Calculated properties

When tetragonal GaSr₃ (space group P4/mmm) is calculated with hybrid DFT (HSE06), the heat of formation is -0.18 eV per atom.
We ran optB86b-vdW on Ag2MnF6 (space group C2/m) and found that its maximum atom-resolved spin moment is 2.753 μB.
When MnGeSe4 (space group C2/m) is calculated with hybrid DFT (HSE06), the calculated band gap Eg is 0.00 eV.
We ran HISS+SOC on orthorhombic GaPtMo (space group Cmmm) (on the lattice of MoPtAl) (remark: doubtful: it relaxed to a cell whose proportions differ from the given one's by over 8%) and found that its calculated band gap Eg is 0.00 eV.
When monoclinic MoNb₂O₈ (space group C2/m) is calculated with DFT-LDA, the density of electronic states g(E) within roughly 0.4 eV on either side of the Fermi level is 0.173 states/eV per atom.
We ran DFT (PBEsol) on orthorhombic Sc₂Te₃ (space group Fddd) (+1.5% biaxial strain in the (100) plane) and found that its calculated band gap Eg is 0.00 eV.
We ran DFT (PBEsol) on tetragonal AgPd₃Sc₂ (space group P4mm) (-1% biaxial strain in the (001) plane) and found that its density of electronic states g(E) within roughly 0.2 eV on either side of the Fermi level is 0.609 states/eV per atom, its total energy per atom referenced to zero strain is 1.676 meV per atom and its mean biaxial stress (tension positive) is -1.542 GPa.
When monoclinic Mg₅CaSe₆ (space group C2/m) is calculated with r²SCAN-L, the hole conductivity effective mass (directional harmonic mean) is 0.436 m_0.
We ran MVS on Ti4Mn3Ru (space group Pmmm) (remark: doubtful) and found that its magnetic moment per atom is 0.35 μB per atom.
When cubic HfAu₃NaTe₄ (space group P-43m) (+3.6% biaxial strain in the (001) plane) is calculated with DFT (r2SCAN), the electron effective mass is 0.13 m_0.
We ran DFT (PBEsol) on rhombohedral CoPt₂NiSc₄ (space group R-3m) and found that its density of electronic states g(E) within roughly 0.2 eV on either side of the Fermi level is 0.631 states/eV per atom.
We ran HSE06+D3(BJ) on trigonal Sn₄SSe₆Te (space group P3m1) (+4.5% uniaxial strain along [11-20], other dimensions held) and found that its calculated band gap Eg is 0.00 eV.